{"compound": "InP", "system": "(P_In + P_In) complex, charge -1, spin 1/2, about C1 symmetry", "method": "PBEsol on HSE06 geometries", "remark": "this charge is never the stable one", "net spin magnetization summed over all In sites [electrons]": 0.26, "net spin magnetization summed over all P sites [electrons]": 0.74}
{"compound": "monoclinic ZrO2", "space_group": "P21/c", "system": "In on Zr's site, charge +1, spin 1, about C1 symmetry", "method": "HSE06 hybrid DFT", "remark": "a lower, rearranged state exists", "net spin magnetization summed over all In sites [electrons]": 0.00, "net spin magnetization summed over all O sites [electrons]": 2.07, "net spin magnetization summed over all Zr sites [electrons]": -0.07}
{"compound": "c-In₂O₃", "system": "(Zn_In + Zn_In) complex, charge -1, spin 1/2, on the In site with 6 O at a mean 2.18 Å and the In site with 6 O at a mean 2.19 Å, about C1 symmetry", "method": "DD-PBE0 on HSE06 geometries", "remark": "this charge is never the stable one", "net spin magnetization summed over all In sites [electrons]": -0.02, "net spin magnetization summed over all O sites [electrons]": 1.01, "net spin magnetization summed over all Zn sites [electrons]": 0.01}